At the GGA-PBE level, the (100) facet of hafnium niobium oxide (HfNbO4) [Pmmn] (d_slab = 7.1 Å) shows a γ_surf of 0.68 J/m2. According to PET-OMat-S (machine-learned potential), the (100) facet of zirconium germanate [I-4m2] (d_slab = 3.9 Å) has a γ_surf of 0.65 J/m2. At the GGA-PBE level, the (11-20) facet of CuSSeZn [P3m1] (d_slab = 5.7 Å) shows a γ_surf of 0.43 J/m2. At the MACE-MPA-0 (machine-learned potential) level, the (001) facet of B1 silver(I) chloride (d_slab = 11.1 Å) shows a γ_surf of 0.14 J/m2. Experiment gives Ti (phase not stated) a mean surface energy of 1.69 J/m² (at the melting point). According to GGA-PBE, the (10-10) facet of titanium [P6/mmm] (d_slab = 6.6 Å) has a γ_surf of 2.48 J/m2. According to r2SCAN+D3(BJ), the (10-10) facet of wurtzite aluminum nitride [P6_3mc] (d_slab = 10.7 Å) (remark: doubtful: it includes the strain energy of another functional's geometry) has a γ_surf of 2.71 J/m2. At the PET-MAD-S 1.6 (machine-learned potential) level, the (110) facet of gamma-CuTi [P4/nmm] (d_slab = 8.8 Å) shows a γ_surf of 2.15 J/m2. At the MACE-MPA-0 (machine-learned potential) level, the (001) facet of cerium platinum silicide (CePtSi2) [Cmcm] (d_slab = 6.4 Å) shows a γ_surf of 1.15 J/m2. According to LDA, the (010) facet of intermetallic Hf2Ti7 [Amm2] (d_slab = 20.4 Å) has a γ_surf of 2.35 J/m2. At the LDA level, the (11-20) facet of LiNbO3-type lithium tantalate (d_slab = 5.2 Å) (remark: doubtful: it includes the strain energy of another functional's geometry) shows a γ_surf of 1.51 J/m2. According to SevenNet-0 (machine-learned potential), the (11-20) facet of ordered GaP0.5As0.5 [P3m1] (d_slab = 5.9 Å) has a γ_surf of 0.58 J/m2. According to SevenNet-0 (machine-learned potential), the (110) facet of cesium potassium selenide (CsKSe) [F-43m] (d_slab = 5.7 Å) has a γ_surf of 0.12 J/m2. According to r²SCAN, the (001) facet of titanium tantalum nitride (TiTa2N3) [I4/mmm] (d_slab = 13.0 Å) (remark: doubtful: it includes the strain energy of another functional's geometry) has a γ_surf of 1.01 J/m2. At the rSCAN level, the (010) facet of AlAs3Ga3Sb [Cm] (d_slab = 8.2 Å) (remark: doubtful: it includes the strain energy of another functional's geometry) shows a γ_surf of 0.66 J/m2. According to SevenNet-0 (machine-learned potential), the (11-20) surface of In2GaPAs2 [P3m1] (8.4 Å film) has a γ_surf of 0.45 J/m2. At the GGA-PBEsol level, the (010) facet of CGe7 [Cm] (d_slab = 9.5 Å) shows a γ_surf of 0.87 J/m2.